DFT results

Task: estimate the TASK result for an O vacancy near the interface of SiO2 on the polar faces of 4H-SiC (model 3) (1.1 Å into the amorphous SiO2 from interface 1, the Si face, (0001), of 4H-SiC against SiO2, at a site bonded to 2 Si) (remark: one site in one model; the same calculation in HSE06 missed its lab check).
Answer: thermodynamic charge-state transition energy (+2/0) measured from the valence band top of 4H-SiC 0.25 eV